Calculated properties

Ga2SbP in P-4m2, tetragonal, holes in the valence band | r2SCAN + spin-orbit coupling (remark: The undoped crystal's own electrons and holes change the coefficient by 10 μV/K or more up to 10¹⁸ per cm³ at 600 K and up to 10¹⁹ at 900 K, and the second set's often at heavier doping and lower temperature too. Those values, of which some even have their sign reversed, hang on the gap, and on giving electrons and holes the same relaxation time. r2SCAN usually makes a gap too narrow. HSE06 gives these bands a gap of 0.68 eV) | Seebeck coefficient α for a doping density of 1e+18/cm³ at 300 K: 291 μV K⁻¹ | Seebeck coefficient α for a doping density of 1e+19/cm³ at 300 K: 149 μV K⁻¹ | Seebeck coefficient α for a doping density of 1e+20/cm³ at 300 K: 82 μV K⁻¹
IrAgS2 in P2_1/m, monoclinic, conduction electrons | HSE06 + spin-orbit coupling | Seebeck coefficient α for a doping density of 1e+18/cm³ at 300 K: -526 μV K⁻¹ | Seebeck coefficient α for a doping density of 1e+19/cm³ at 300 K: -330 μV K⁻¹ | Seebeck coefficient α for a doping density of 1e+20/cm³ at 300 K: -149 μV K⁻¹ | Seebeck coefficient α for a doping density of 1e+21/cm³ at 300 K: -43 μV K⁻¹
AuKCl4 in P2_1/c, monoclinic, holes in the valence band | HSE06 + spin-orbit coupling | Seebeck coefficient α for a doping density of 1e+18/cm³ at 300 K: 666 μV K⁻¹ | Seebeck coefficient α for a doping density of 1e+19/cm³ at 300 K: 467 μV K⁻¹ | Seebeck coefficient α for a doping density of 1e+20/cm³ at 300 K: 271 μV K⁻¹ | Seebeck coefficient α for a doping density of 1e+21/cm³ at 300 K: 82 μV K⁻¹
BaAsF in Cmcm, holes | HSE06 + spin-orbit coupling | Seebeck coefficient α for a doping density of 1e+18/cm³ at 300 K: -1 μV K⁻¹ | Seebeck coefficient α for a doping density of 1e+19/cm³ at 300 K: -1 μV K⁻¹ | Seebeck coefficient α for a doping density of 1e+20/cm³ at 300 K: 4 μV K⁻¹ | Seebeck coefficient α for a doping density of 1e+21/cm³ at 300 K: 6 μV K⁻¹
ScSeS in P-1, triclinic, holes in the valence band | HSE06 + spin-orbit coupling | Seebeck coefficient α for a doping density of 1e+18/cm³ at 300 K: 541 μV K⁻¹ | Seebeck coefficient α for a doping density of 1e+19/cm³ at 300 K: 345 μV K⁻¹ | Seebeck coefficient α for a doping density of 1e+20/cm³ at 300 K: 161 μV K⁻¹ | Seebeck coefficient α for a doping density of 1e+21/cm³ at 300 K: 45 μV K⁻¹
AlGaAg2S4 in I-4, tetragonal, holes in the valence band | HSE06 + spin-orbit coupling | Seebeck coefficient α for a doping density of 1e+18/cm³ at 300 K: 653 μV K⁻¹ | Seebeck coefficient α for a doping density of 1e+19/cm³ at 300 K: 457 μV K⁻¹ | Seebeck coefficient α for a doping density of 1e+20/cm³ at 300 K: 280 μV K⁻¹ | Seebeck coefficient α for a doping density of 1e+21/cm³ at 300 K: 136 μV K⁻¹
SnZrO3 in R-3, rhombohedral, holes in the valence band | HSE06 + spin-orbit coupling | Seebeck coefficient α for a doping density of 1e+18/cm³ at 300 K: 417 μV K⁻¹ | Seebeck coefficient α for a doping density of 1e+19/cm³ at 300 K: 226 μV K⁻¹ | Seebeck coefficient α for a doping density of 1e+20/cm³ at 300 K: 76 μV K⁻¹
TiPtO4 in I4_1md, tetragonal, conduction electrons | HSE06 + spin-orbit coupling | Seebeck coefficient α for a doping density of 1e+18/cm³ at 300 K: -552 μV K⁻¹ | Seebeck coefficient α for a doping density of 1e+19/cm³ at 300 K: -356 μV K⁻¹ | Seebeck coefficient α for a doping density of 1e+20/cm³ at 300 K: -172 μV K⁻¹ | Seebeck coefficient α for a doping density of 1e+21/cm³ at 300 K: -49 μV K⁻¹
VTaO5 in P2_1/c, monoclinic, conduction electrons | HSE | Seebeck coefficient α for a doping density of 1e+18/cm³ at 300 K: -457 μV K⁻¹ | Seebeck coefficient α for a doping density of 1e+19/cm³ at 300 K: -264 μV K⁻¹ | Seebeck coefficient α for a doping density of 1e+20/cm³ at 300 K: -110 μV K⁻¹ | Seebeck coefficient α for a doping density of 1e+21/cm³ at 300 K: -6 μV K⁻¹
Sc2CaO4 in Pnma, orthorhombic, holes in the valence band | r2SCAN + spin-orbit coupling | Seebeck coefficient α for a doping density of 1e+18/cm³ at 300 K: 628 μV K⁻¹ | Seebeck coefficient α for a doping density of 1e+19/cm³ at 300 K: 430 μV K⁻¹ | Seebeck coefficient α for a doping density of 1e+20/cm³ at 300 K: 240 μV K⁻¹ | Seebeck coefficient α for a doping density of 1e+21/cm³ at 300 K: 94 μV K⁻¹
TiBa3S5 in I4/mcm, tetragonal, conduction electrons | r2SCAN + spin-orbit coupling | Seebeck coefficient α for a doping density of 1e+18/cm³ at 300 K: -635 μV K⁻¹ | Seebeck coefficient α for a doping density of 1e+19/cm³ at 300 K: -438 μV K⁻¹ | Seebeck coefficient α for a doping density of 1e+20/cm³ at 300 K: -251 μV K⁻¹ | Seebeck coefficient α for a doping density of 1e+21/cm³ at 300 K: -88 μV K⁻¹
HgAg2GeSe3S in Cm, monoclinic, conduction electrons | HSE06 + spin-orbit coupling | Seebeck coefficient α for a doping density of 1e+18/cm³ at 300 K: -234 μV K⁻¹ | Seebeck coefficient α for a doping density of 1e+19/cm³ at 300 K: -83 μV K⁻¹ | Seebeck coefficient α for a doping density of 1e+20/cm³ at 300 K: -25 μV K⁻¹